Calculated properties

NiPdZn2As2 (space group P-4m2) / DFT-PBEsol (remark: doubtful: the cell and its end members may not have kept one structure) / mixing energy relative to NiZnAs and PdZnAs in the F-43m structure -5.107 meV per atom